DFT results

r²SCAN ΔSCF on r²SCAN+rVV10 geometries predicts that a surface Ir atom (bonded to H and 9 Ir; 1.2 Å below the adsorbate-free surface's top heavy atom; one of 3 alike) beside intact adsorbed Al(NMe2)3 on Ir(111), with a quarter layer of O in fcc hollows (2×2) (coverage 0.98 per nm²) (remark: its lab check passed, but had no case like this) has an Ir 4f7/2 binding energy (referenced to the Fermi level, calibrated to one measured line) of 60.34 eV, an Ir 4f7/2 binding energy shift relative to the substrate peak of -0.47 eV, an Ir 4f7/2 CLS in the initial-state approximation, relative to the substrate peak of -0.53 eV and a relaxation contribution to the Ir 4f7/2 chemical shift with respect to the substrate peak of 0.06 eV.